Crystal & Symmetry & Method & Result \\
\hline
trigonal Ge2Sn4Se5Te & #156 & MACE-MPA-0 (machine-learned potential) & second-order elastic constant C44 13.32 GPa; VRH Poisson's ratio 0.285; polycrystalline P-wave velocity 2.504 km/s; transverse acoustic velocity v_T in polycrystalline form 1.374 km/s; elastic Debye temperature θ_D 151.3 K \\
rhombohedral AlIn5Sb6 & #146 & DFT (PBEsol) & second-order elastic constant C44 17.46 GPa; VRH Poisson's ratio 0.291; H_V (empirical estimate) 3.224 GPa; polycrystalline P-wave velocity 3.633 km/s; transverse acoustic velocity v_T in polycrystalline form 1.974 km/s; elastic Debye temperature θ_D 203.1 K \\
cubic AlYLaCd & #216 & DFT (PBEsol) & second-order elastic constant C44 48.71 GPa; ħω_p (directional average) 2.926 eV; (ρλ)_avg over directions 20.44 10⁻¹⁶ Ω m²; VRH Poisson's ratio 0.280; polycrystalline P-wave velocity 4.116 km/s; transverse acoustic velocity v_T in polycrystalline form 2.275 km/s \\
rhombohedral Cu2PdCa & #160 & PET-OMat-S (machine-learned potential) & second-order elastic constant C44 14.73 GPa; VRH Poisson's ratio 0.289; polycrystalline P-wave velocity 3.809 km/s; transverse acoustic velocity v_T in polycrystalline form 2.075 km/s; elastic Debye temperature θ_D 257.9 K \\
Zn3Cd3SeTe5 & P3m1 & PET-MAD-S 1.6 (machine-learned potential) & second-order elastic constant C44 14.57 GPa; VRH Poisson's ratio 0.318; polycrystalline P-wave velocity 3.439 km/s; transverse acoustic velocity v_T in polycrystalline form 1.775 km/s; elastic Debye temperature θ_D 188.8 K \\
CsAlSi & P63/mmc & DFT (PBEsol) & second-order elastic constant C44 12.63 GPa; VRH Poisson's ratio 0.225; polycrystalline P-wave velocity 4.338 km/s; transverse acoustic velocity v_T in polycrystalline form 2.584 km/s; elastic Debye temperature θ_D 269.0 K \\
cubic platinum digermanide & #225 & DFT (PBEsol) & second-order elastic constant C44 14.97 GPa; VRH Poisson's ratio 0.444; polycrystalline P-wave velocity 3.951 km/s; transverse acoustic velocity v_T in polycrystalline form 1.253 km/s; elastic Debye temperature θ_D 161.4 K \\
rhombohedral AlGaIn2Sb4 & #160 & SevenNet-l3i5 (machine-learned potential) & second-order elastic constant C44 12.55 GPa; VRH Poisson's ratio 0.320; H_V (empirical estimate) 2.210 GPa; polycrystalline P-wave velocity 3.296 km/s; transverse acoustic velocity v_T in polycrystalline form 1.697 km/s; elastic Debye temperature θ_D 176.0 K \\